ordered Sn0.5Ge0.5Se0.125Te0.875 (Cm), (100) in-plane biaxial strain of -0.75%; PBEsol; cell volume per atom: 28.2 A^3/atom
ordered In0.8Al0.2Sb (R3m); PET-OMAD-S (machine-learned potential); cell volume per atom: 33.5 A^3/atom
HgZrO2Se (P4/mmm); MACE-MPA-0 (machine-learned potential); Hill-averaged shear modulus GH: 42.69 GPa; E_VRH: 110.6 GPa; elastic tensor component C11: 307.9 GPa; elastic tensor component C12: 72.67 GPa; elastic tensor component C13: 26.62 GPa; elastic tensor component C33: 92.92 GPa
rock salt cadmium selenide; LDA (VWN); average vF: 4.341 10⁵ m/s
CuSnO2 (I4mm); LDA (VWN); density of states N(E) averaged over approximately EF ± 0.2 eV: 0.572 states/eV per atom; average vF: 3.021 10⁵ m/s
ordered Sc0.5In0.5N (P3m1), (0001) in-plane biaxial strain of -1%; PBEsol; cell volume per atom: 14.7 A^3/atom
Sr6CN2S (P4/mmm); PBE (remark: without LO-TO splitting); highest phonon wavenumber at q = 0 (without LO–TO splitting): 443 1/cm
Cd3Be3S5Se (P3m1); PBEsol+D3; computed bandgap: 1.53 eV
TaNiAl2 (I-4m2); PBEsol; cell volume per atom: 14.4 A^3/atom
MoNbCo6 (P4/mmm); PBEsol; density of states N(E) averaged over approximately EF ± 0.2 eV: 0.930 states/eV per atom
FeCoNi (I4mm), (100) in-plane biaxial strain of -2%; LDA; density of states N(E) averaged over approximately EF ± 0.2 eV: 1.216 states/eV per atom; average vF: 2.544 10⁵ m/s; spin polarisation near the Fermi level: -57.74 %; largest local magnetic moment (spin contribution): 2.392 μB
TaWCrC (P-3m1), +2.4% uniaxial strain along [0001]; r2SCAN; density of states N(E) averaged over approximately EF ± 0.2 eV: 0.769 states/eV per atom
ordered InP0.5As0.5 (P-4m2), (001) in-plane biaxial strain of -3%; PBE (remark: without LO-TO splitting); highest phonon wavenumber at q = 0 (without LO–TO splitting): 293 1/cm
lanthanum yttrium oxide (Cm); MACE-MPA-0 (machine-learned potential); heat of formation: -3.61 eV/atom
TiTa (Cmmm), (001) in-plane biaxial strain of +2%; EAM (force field); cell volume per atom: 18.3 A^3/atom
ordered Sr0.5Ca0.5Zn2Bi2 (P2/m); SevenNet-l3i5 (machine-learned potential); heat of formation: -0.29 eV/atom
ordered W0.5Mo0.5Sb (P-6m2), (10-10) in-plane biaxial strain of +0.8%; PBE; density of states N(E) averaged over approximately EF ± 0.2 eV: 0.527 states/eV per atom; average vF: 4.946 10⁵ m/s; elastic strain energy: 1.907 meV per atom; mean in-plane stress σ∥ (positive = tensile): 1.946 GPa
Pd3Bi2AlI2 (I-4m2); PBE+D3(BJ); heat of formation: -0.40 eV/atom
K6ZnSe4 (P63mc), P = 1 GPa; r2SCAN; hole effective mass mh* harmonically averaged over directions: 1.130 m₀
GdPtHgMg (F-43m); PBEsol; net magnetic moment μ: 1.78 μ_B/atom
Pd2Pb (P63/mmc); PET-MAD-S 1.6 (machine-learned potential); heat of formation: -0.15 eV/atom
ScInGa2O6 (R3); PBEsol; me*: 0.29 m₀
Fe2AlO4 (Imma); PBEsol (remark: not the ground state; doubtful: the run may have ended in a false, metastable or unconverged electronic or spin state); cell volume per atom: 10.1 A^3/atom
CoZnO2 (Cm), (001) in-plane biaxial strain of -1.5%; PET-OMat-S (machine-learned potential); cell volume per atom: 12.1 A^3/atom
calcium carbonate (Pnma), +1.6% (001) biaxial strain, out-of-plane dimension fixed; PBEsol; computed bandgap: 4.79 eV
Hf2Zr2NbN5 (R-3m); vdW-DF2; computed bandgap: 0.00 eV
HfTaSe2Te2, sheet; PBE; density of states N(E) averaged over approximately EF ± 0.2 eV: 0.469 states/eV per atom
Pb3C2Ge (I-4m2); PET-OMAD-S (machine-learned potential); Hill-averaged shear modulus GH: 27.51 GPa; E_VRH: 72.16 GPa; elastic tensor component C11: 99.64 GPa; elastic tensor component C12: 43.37 GPa; elastic tensor component C13: 49.67 GPa; elastic tensor component C33: 89.13 GPa
In2AlP2Sb (I-4m2); r2SCAN (remark: without LO-TO splitting); highest phonon wavenumber at q = 0 (without LO–TO splitting): 379 1/cm
willemite-II silicon nitride; PBE; unit-cell edge length a: 6.489 angstrom; crystallographic density Dx: 3.409 g cm⁻³; mean nearest-neighbor separation: 1.756 angstrom; shortest Si nearest-neighbor distance: 1.756 angstrom [measured: Si3N4 (P63/m): density 3.2 g/cm³ (ceramic, hot-pressed, >95% Si3N4)]
AlB2-type NbB2 (P6/mmm), +1% uniaxial strain along [0001]; PBEsol; unit-cell edge length a: 3.087 angstrom; lattice parameter c: 3.324 angstrom; crystallographic density Dx: 6.933 g cm⁻³; mean nearest-neighbor separation: 2.000 angstrom; minimum distance from Nb to its nearest neighbors: 2.437 angstrom; maximum first-shell bond length around niobium: 2.437 angstrom [measured: unstrained NbB2 (hexagonal, P6/mmm): density 6.8 g/cm³ (298 K); unstrained NbB2 (ε, AlB2 type, P6/mmm): a = 3.089, c = 3.3 Å]
Mo2WSe9 (P-3m1); PET-MAD-S 1.6 (machine-learned potential); cell volume per atom: 29.3 A^3/atom